Simulation summary

1. Cu2Ba3O5(010) surface in Immm, orthorhombic, slab thickness = 6.1 Å: BEEF-vdW IP 3.54 eV